Calculated properties

B-type Sc2O3, point defect P_O (site 3 of 5), site fraction 1/27 / GGA-PBEsol / substitution energy E_sub: 7.77 eV